r2SCAN+U+rVV10 run on Mn3WO6 (R-3) (remark: without LO-TO splitting) finished: ω_max(Γ) = 809 cm⁻¹